DFT results

Ti$_2$TaMoC$_4$ (space group P2/m, no. 10) / HSE06 / theoretical E$_{gap}$ 0.00 eV
BiScO3 (space group R3c) / GW (G0W0 from r2SCAN) / theoretical E$_{gap}$ 4.17 eV
fluorite-type cobalt disilicide / HSE03 / theoretical E$_{gap}$ 0.00 eV
Nb$_3$Pt$_2$ (space group I4/mmm, no. 139) / PBEsol / theoretical E$_{gap}$ 0.00 eV
Sn2SSeTe2 (space group P3m1), under biaxial strain of -2% in the (0001) plane / r2SCAN+D3(BJ) / theoretical E$_{gap}$ 0.00 eV
cinnabar-type mercury oxide, +1.6% uniaxial strain along [0001] / LDA / theoretical E$_{gap}$ 1.09 eV; vs observed: unstrained HgO (montroydite, Pnma): band gap 1.9 eV
CrC (chromium monocarbide) (space group Fm-3m, no. 225), -0.8% biaxial strain in the (110) plane / HSE06 / theoretical E$_{gap}$ 0.00 eV
MgZn$_2$SbS$_4$ (space group I-42m, no. 121) / r2SCAN / theoretical E$_{gap}$ 0.00 eV
In4I2BrCl (space group Cm) / OFR2 / theoretical E$_{gap}$ 0.00 eV
BrCl (bromine chloride) (space group Cmcm, no. 63), -0.5% biaxial strain in the (100) plane / PBE0 / theoretical E$_{gap}$ 3.97 eV
SrHfP2O8 (space group P-3m1) / DD-r2SCANH / theoretical E$_{gap}$ 7.97 eV
NbInSn (space group Cmcm, no. 63), on the lattice of ZrInSn / r2SCAN+SOC / theoretical E$_{gap}$ 0.00 eV
W$_2$VMoC$_4$ (space group R3m, no. 160), on the lattice of Ti2VMoC4 / r2SCAN / theoretical E$_{gap}$ 0.00 eV
Be$_2$SnGeP$_4$ (space group I-4, no. 82), -1.5% biaxial strain in the (001) plane / DD-RSH-CAM / theoretical E$_{gap}$ 1.57 eV
Sn3Zn2SeSTe3 (space group Cm, No. 8) / r2SCAN+rVV10 / theoretical E$_{gap}$ 0.33 eV
NiPtAg$_2$O$_4$ (space group P2/m, no. 10), -1.5% uniaxial strain along [010] / LDA (remark: doubtful: the gap is so narrow that the bands may be crossed or inverted) / theoretical E$_{gap}$ 0.12 eV